First-principles data

Hg5ZnSe5Te in Pmm2, on the lattice of Cd5ZnSe5Te
functional: r²SCAN
mean nearest-neighbour distance: 2.631 Å
⟨d⟩ from the Hg site to its 4 NNs: 2.676 Å

CrPd₁₂ in Im-3
functional: r²SCAN
remark: not the ground state
V/N: 15.3 Å³/atom

SrTaNO₂ in Ima2, -4.5% biaxial strain in the (001) plane
functional: PBEsol
V/N: 12.5 Å³/atom

CH₄ in I-43m, at 1.5 GPa
functional: HSE06+D3
computed E_gap: 9.79 eV

C₂H₂BClF₃N in P-1, at 1.5 GPa
functional: r2SCAN+D3(BJ)
d_max from N to its first coordination shell: 1.142 Å
volume strain ε_V: -8.044 %

C₄H₁₀N₂O₄ in Pccn, +2% biaxial strain in the (010) plane, other dimensions held
functional: r2SCAN+D3(BJ)
remark: doubtful
direction-averaged hole mass m_h (harmonic mean): 9.291 mₑ

SrNbF6 in Fm-3m, -1.2% uniaxial strain along [110]
functional: PET-OMat-S (machine-learned potential)
E_strain: 0.198 meV/atom
uniaxial stress σ (positive in tension): -0.233 GPa

Ti2MoGe2 in P4/mbm
functional: HSE06
formation enthalpy: -0.62 eV atom⁻¹

Li₁₀GeP₂S₁₂ in P4₂mc
functional: r2SCAN+SOC
direction-averaged hole mass m_h (harmonic mean): 2.714 mₑ

Ca2PdCuP2 in P-6m2, +2% biaxial strain in the (0001) plane, other dimensions held
functional: PET-OMAD-S (machine-learned potential)
E_strain: 11.49 meV/atom
mean in-plane stress σ_∥ (positive = tensile): 4.645 GPa

CoIr₂Zn in P4mm
functional: LDA
remark: doubtful
frequency of the lowest Γ-point optical mode (negative values denote imaginary frequencies): 130.2 cm-1

NbRuCo in P6₃/mmc
functional: HSE12
computed E_gap: 0.00 eV

Ag₂Ir₅ in I4/mmm
functional: mBEEF
remark: doubtful: it includes the strain energy of another functional's geometry
formation enthalpy: 0.18 eV atom⁻¹

MoNi₇ in P-6m2, -0.5% biaxial strain in the (0001) plane
functional: HSE12s
electronic DOS in a window of about ±0.2 eV centered on the Fermi energy: 0.588 states/eV per atom
E_strain: 0.691 meV/atom
mean in-plane stress σ_∥ (positive = tensile): -2.144 GPa

C₈H₈N₂Se₂ in C2/c, at 3 GPa
functional: r2SCAN+rVV10
electron effective mass: 0.91 mₑ

Na2AuGaF6 in C2/m, -1% biaxial strain in the (100) plane
functional: PBEsol
V/N: 14.4 Å³/atom

SrSbO₃ in C2/m
functional: PBEsol
electron effective mass: 0.34 mₑ

Ti3Co4Ag in P3m1
functional: r²SCAN
remark: doubtful: it includes the strain energy of another functional's geometry
formation enthalpy: 0.21 eV atom⁻¹

Sr₂CoAl in R3m, on the lattice of Sr2PdAl
functional: r²SCAN
mean nearest-neighbour distance: 2.901 Å
⟨d⟩ from the Co site to its 3 NNs: 2.529 Å

TaSbO₅ in Pmc2₁
functional: PBEsol
bulk modulus B_0: 193 GPa

Mg₃Hg₂Se₂Te₃ in Imm2
functional: PBEsol
direction-averaged hole mass m_h (harmonic mean): 0.268 mₑ
polycrystalline shear modulus in the Voigt-Reuss-Hill approximation: 12.57 GPa
Young's modulus E in the Hill approximation: 34.27 GPa
VRH Poisson's ratio: 0.363
polycrystalline longitudinal sound velocity: 3.297 km s⁻¹

Ag₂MgI₄ in Cmmm
functional: vdW-DF2
electron effective mass: 0.28 mₑ

Na4SrTe2F2 in P4/mmm
functional: r2SCAN+D3(BJ)
electron effective mass: 0.45 mₑ

CdMoF6 in R-3
functional: r2SCANh
maximum spin magnetic moment on a single atom: 1.288 μ_B